Simulation summary

Formula  Space group  Case  Theory  Remark  Result
substitutional Mn on the Ni site at the NiAl(110)/Ru(0001) coincidence interface  -  one solute atom per 0.93 nm², matched at 8:15 surface cells, rotated by 30°, Ru strained by -0.2% and -2.2%  DFT-r2SCAN  this method missed its lab check; an idealized interface, with no sites tried inside the Ru; the conductor would break within itself first  Rice-Wang change in work of separation per solute atom, solute on the NiAl fracture surface (negative if embrittling) 0.23 eV; change in ideal work of separation per unit area on solute segregation, solute remaining on the NiAl surface 0.04 J m⁻²
polar o-Hf<sub>0.75</sub>Zr<sub>0.25</sub>O<sub>2</sub> with 6.25% of the cations replaced by Ti  -  stress-free, one quasi-random Hf23Zr7Ti2O64 cell  r²SCAN+rVV10  -  CN_eff(Ti) 6.0; average bond distance of Ti to its bonded neighbors 2.021 Å; CN_eff(Hf) 6.8; average bond distance of Hf to its bonded neighbors 2.130 Å; CN_eff(Zr) 6.8; average bond distance of Zr to its bonded neighbors 2.141 Å
hexagonal lanthanum(III) oxide  -  Si–Y defect pair (Si<sub>La</sub>–Y<sub>La</sub>), charge 0, spin 1/2, about Cs symmetry, nucleus: La with 7 O at 2.37 to 2.75 Å, 7.0 Å from the atom with the most spin  r²SCAN on HSE06 geometries  this charge is never the stable one  net unpaired spin inside the atomic Voronoi polyhedron 0.004 electrons
ordered Mg<sub>0.5</sub>Zn<sub>0.5</sub>Se  P-4m2  Sr substituting for Zn (Sr<sub>Zn</sub>), an ordered alloy, in the growth that favours it most, with chemical potentials relative to the elements of -4.67 eV for Sr and -1.59 eV for Zn  r²SCAN+rVV10 with HSE06 band edges  not converged with the cell's size; not checked against measurements  defect formation energy ΔH<sub>D</sub>,q (q = +2, E<sub>F</sub> = E<sub>V</sub>) 1.62 eV; defect formation energy ΔH<sub>D</sub>,q (q = 0, E<sub>F</sub> = E<sub>V</sub>) 1.36 eV; energy of defect formation with the Fermi level at the gap centre 1.36 eV
Si–N bond cleavage by HF together with H3O⁺ in the silicon nitride cluster model Si(NH2)3-NHSi(OH)3 in aqueous solution  -  3 more waters included explicitly, 1 mol dm⁻³ etchant with its components already associated, proceeds associatively  LC-ωPBE-D3(BJ)/SMD//B3LYP-D4  this method missed its lab check; probably overstates the barrier, as another protonated group would leave first; ωB97M-V's Si-N barriers are far below those from measured etch rates  largest free energy barrier at 25 °C measured from the reactants or any preceding minimum 56.2 kJ mol⁻¹; log10 of the Eyring rate constant per bond (s⁻¹) at 25 °C and 1 M preassociated etchant 3.0
alpha-quartz germanium oxide  P3<sub>1</sub>21  Al–Si defect pair (Al<sub>Ge</sub>–Si<sub>Ge</sub>), charge 0, spin 1/2, about C1 symmetry, nucleus: O with 1 Al at 1.72 Å and 1 Ge at 1.72 Å, 2.68 Å from the atom with the most spin  DFT-HSE06  HSE06, which gave the structure, may spread the hole too far  net p-electron spin within the atom's projector augmented-wave sphere 0.103 electrons
H<sub>2</sub> at Ni-terminated Ni<sub>2</sub>Si(100) (δ phase, b < a < c axis convention) precovered by 11.5 H per nm²  -  1.05 nm² cell  optB88-vdW//rev-vdW-DF2  the same calculation in rev-vdW-DF2 missed its lab check on clean surfaces  adsorption energy (negative values indicate binding) -0.17 eV; adsorption energy penalty vs. the clean surface (positive = weaker binding) 0.35 eV
gas-phase reaction CoCp(CO)2 + Si(OCH3)(OSiH3)3 → Co(CH3O)(CO)2 + Si(OSiH3)3(cyclo[CHCHCHCHCH])  -  second reactant: a molecular model of a methoxy group; surface modeled: silica  ωB97X-D3(BJ)  -  entropy of the singlet transition state for step 2 of 2 relative to the separated reactants at 298 K and 1 bar -242.4 J/(mol K); ΔZPVE (TS minus isolated reactants, singlet PES, step 2 of 2) 1.3 kJ mol⁻¹
wurtzite GaN  P63mc  Li on Ga's site next to Sc on Ga's site, net spin 1 μB at charge -1 and 0 μB at charge -2  DFT-r2SCAN  such values missed their lab check  effective phonon energy ħΩ in charge state -1, along the -1/-2 configuration coordinate 29 meV; E<sub>rel</sub> (q = -2, from the q = -1 geometry) 0.49 eV; mean number of phonons emitted (Huang–Rhys factor) on relaxing in charge state -2 from the charge -1 geometry 9.5; effective phonon energy ħΩ in charge state -2, along the -1/-2 configuration coordinate 43 meV; FWHM at 0 K of the luminescence from electron capture by a centre of charge -1 0.42 eV
α-aluminium oxide  R-3c  Ga–Ga defect pair (Ga<sub>Al</sub>–Ga<sub>Al</sub>), charge +1, spin 1/2, about C1 symmetry, nucleus: Ga with 5 O at 1.84 to 2.04 Å, part of the defect, 2.39 Å from the atom with the most spin  r²SCAN on HSE06 geometries  -  ⁶⁹Ga quadrupole coupling constant 22.5 MHz; net unpaired spin inside the atomic Voronoi polyhedron 0.000 electrons
bixbyite yttrium(III) oxide  -  Ge substituting for Y (Ge<sub>Y</sub>), charge 0, spin 1/2, on the Y site with 6 O at a mean 2.28 Å, about C3 symmetry, nucleus: Y with 6 O at 2.27 to 2.32 Å, 5.45 Å from the atom with the most spin, mean of 3 alike  DD-PBE0 on HSE06 geometries  this charge is never the stable one; the isotropic part lacks core polarization  ⁸⁹Y isotropic hyperfine coupling constant -0.81 MHz; Y-89 axial HFCC b (A∥ = a<sub>iso</sub> + 2b) -0.04 MHz
2H-MoTe2  P63/mmc  interstitial Na  DFT-HSE06  -  shortest Na–Te separation, defect charge +1 2.85 Å; shortest Na–Te separation, defect charge 0 2.84 Å
gaseous P(iPr)3  -  name: triisopropylphosphine  binary-encounter-Bethe (BEB) theory on Hartree-Fock orbitals with an ωB97M-V threshold  not checked against measurements  ionization rate constant K<sub>iz</sub> for Maxwellian electrons at T<sub>e</sub> = 2 eV 8.6e-16 m³/s; ionization rate constant K<sub>iz</sub> for Maxwellian electrons at T<sub>e</sub> = 3 eV 5.9e-15 m³/s; ionization rate constant K<sub>iz</sub> for Maxwellian electrons at T<sub>e</sub> = 5 eV 3.6e-14 m³/s; ionization rate constant K<sub>iz</sub> for Maxwellian electrons at T<sub>e</sub> = 10 eV 1.9e-13 m³/s
bond-breaking step RuOF<sub>4</sub>* → RuOF<sub>3</sub>* + F* on fluorine-precovered ruthenium (0001), 11.8 F nm⁻²  -  1.02 nm² cell  rev-vdW-DF2  this method missed its lab check on clean surfaces' barriers; it binds differently on the clean surface  difference in gas-referenced transition-state energy between the covered and clean surfaces (covered − clean) 5.13 eV
O adsorbed on W(110)  -  the most weakly bound atom of an adsorbed layer of 5.3 O atoms/nm² (3 per cell), with the others left on the surface, most stable site  rev-vdW-DF2  -  maximum host-atom displacement induced by all O atoms in the cell 0.14 Å; substrate distortion energy E<sub>dist</sub> per cell from all oxygen atoms combined 0.34 eV
α-cristobalite SiO2(101) with 4.9 single silanols per nm²  -  O atom (in C3H9O4Si; bonded to 2 O) of the adsorbed product of the step O-SiHMe(OEt)* + O3 → O-SiH(OEt)(OOOMe)* (earlier: SiHMe(OEt)2 binds at O-H and loses OEt as EtOH), coverage 0.61 per nm²  r²SCAN ΔSCF on r²SCAN+rVV10 geometries  its lab check passed, but had no case like this; the product may have lower forms; less sure, as electrons probably drifted into a level that the hole pulls down  O 1s core ionization energy (relative to the vacuum level of the surface with no adsorbate, calibrated using one experimental peak) 540.50 eV; O 1s chemical shift referenced to the substrate's own O 1s line 2.53 eV; final-state component of the O 1s CLS (referenced to the substrate line) -0.51 eV